formula, symmetry, experiment, method, E_f [eV per atom]
Zr2ReAl, F-43m, -, DFT (r2SCAN), -0.2
ScRu2In, "Fm-3m, cubic", -, DFT (LDA), -0.3
CsAuBrCl2, "I4/mcm, tetragonal", -, r²SCAN+rVV10, -1.2
InAs, -, "formation enthalpy -58.6 kJ/mol, or -0.304 eV/atom (298 K)", r²SCAN+rVV10, -0.4
LiMgCuBe3, "R3m, rhombohedral", -, DFT (r2SCAN), 0.0
HfTaHg5Te, P4/nmm, -, r²SCAN+rVV10, -0.2
ScBeC, P-6m2, -, DFT (r2SCAN), -0.5
CsK2Au3Bi2, "R-3m, rhombohedral", -, r²SCAN+rVV10, -0.4
GeNbS4, "Pm, monoclinic", -, DFT (r2SCAN), -0.8
LaHg3, "P6_3/mmc, hexagonal", -, DFT (r2SCAN), -0.5
LiBi2, "Fm-3m, cubic", -, r²SCAN+rVV10, -0.2
ThMo2, "Fd-3m, cubic", -, DFT (r2SCAN), 0.2
AgNO3·H2O, "C2, monoclinic", -, DFT (r2SCAN), -0.5
Cs2LiVO4, Cmc21, -, DFT (r2SCAN), -2.5
Mg2ScNbO6, "R3, rhombohedral", -, DFT (PBEsol), -3.0
BaMg3SiN4, "I4_1/a, tetragonal", -, DFT (r2SCAN), -1.1
Li3SbTe8, "I4/mmm, tetragonal", -, r²SCAN+rVV10, -0.4
BaAsH, Cmcm, -, DFT (r2SCAN), -0.8
Y2Re2C3, "C2/m, monoclinic", -, DFT (r2SCAN), -0.4
BiCuOI2, "P4/nmm, tetragonal", -, rev-vdW-DF2, -0.7
RbGeBr3, R-3, -, r²SCAN+rVV10, -1.1
La3Th5P8, "C2/m, monoclinic", -, DFT (r2SCAN), -1.8
GaAlSeS2, Imm2, -, HSE06+D3, -0.9
Lu2IrPd, Fm-3m, -, DFT (r2SCAN), -1.0
PdAg4AlO2, "P-3m1, trigonal", -, DFT (r2SCAN), -1.1
Na2SrS2, "P-3m1, trigonal", -, r²SCAN+rVV10, -1.7
ordered SnBr1.5Cl1.5, "R3, rhombohedral", -, r²SCAN+rVV10, -0.9
Li2ReRuP2, "P-4m2, tetragonal", -, DFT (r2SCAN), -0.6
Cu3PSe4, Pmn21, -, r²SCAN+rVV10, -0.2
NaMnBi, "P4/nmm, tetragonal", -, DFT (r2SCAN), -0.4
TmOBr, "R-3m, rhombohedral", -, vdW-DF-cx, -3.1
Ti2MoGe, "Fm-3m, cubic", -, DFT (r2SCAN), -0.4